Calculated properties

| Compound | Space group | Case | Theory | Result |
|---|---|---|---|---|
| Na3AsSe3 | P2_13 | +2.4% (001) biaxial strain | PET-MAD-S 1.6 (machine-learned potential) | strain energy per atom 2.872 meV atom⁻¹; average in-plane normal stress (+ tensile, − compressive) 0.718 GPa |
| SrCaZrTiO6 | P-42c | -1% uniaxial strain along [001] | rigid-ion Morse (force field) | strain energy per atom 1.306 meV atom⁻¹; uniaxial stress (+ tensile, − compressive) -3.353 GPa |
| VMoN2 | P-3m1 | -1.2% (0001) biaxial strain | MACE-MPA-0 (machine-learned potential) | strain energy per atom 5.209 meV atom⁻¹; average in-plane normal stress (+ tensile, − compressive) -7.497 GPa |
| TiTa3Mo4 | Cmm2 | +0.5% (010) biaxial strain | EAM (force field) | strain energy per atom 0.889 meV atom⁻¹; average in-plane normal stress (+ tensile, − compressive) 1.694 GPa |
| SnSi2O6 | C2 | biaxially strained by +2.4% in the (010) plane, cell otherwise fixed | PBE | strain energy per atom 4.200 meV atom⁻¹; average in-plane normal stress (+ tensile, − compressive) 2.031 GPa |
| BaNCTeCl | P2_1/m | +2.4% (100) biaxial strain | PET-OMat-S (machine-learned potential) | strain energy per atom 2.048 meV atom⁻¹; average in-plane normal stress (+ tensile, − compressive) 0.494 GPa |
| Mn3Ag2Cu5 | P4/mmm | -0.8% (001) biaxial strain | MACE-MPA-0 (machine-learned potential) | strain energy per atom 0.126 meV atom⁻¹; average in-plane normal stress (+ tensile, − compressive) -0.207 GPa |
| ordered PbZr0.5Ti0.5O3 | R3m | biaxially strained by +1.6% in the (0001) plane, cell otherwise fixed | CHGNet 0.3.0 (machine-learned potential) | strain energy per atom 5.617 meV atom⁻¹; average in-plane normal stress (+ tensile, − compressive) 3.978 GPa |
| SnSi2Ge3 | P3m1 | +0.5% (0001) biaxial strain | GFN1-xTB (tight binding) | strain energy per atom 0.464 meV atom⁻¹; average in-plane normal stress (+ tensile, − compressive) 0.647 GPa |
| ordered PbHf0.5Ti0.5O3 | I4/m | ε_[100] = -1.5%, uniaxial | PBE | strain energy per atom 1.979 meV atom⁻¹; uniaxial stress (+ tensile, − compressive) -3.016 GPa |
| MgZnO2 | P3m1 | +1.5% uniaxial strain along [0001] | PET-OMat-S (machine-learned potential) | strain energy per atom 1.083 meV atom⁻¹; uniaxial stress (+ tensile, − compressive) 1.930 GPa |
| magnesium metagermanate (MgGeO3) | C2/m | ε_[100] = +1.5%, uniaxial | PET-MAD-S 1.6 (machine-learned potential) | strain energy per atom 1.035 meV atom⁻¹; uniaxial stress (+ tensile, − compressive) 1.918 GPa |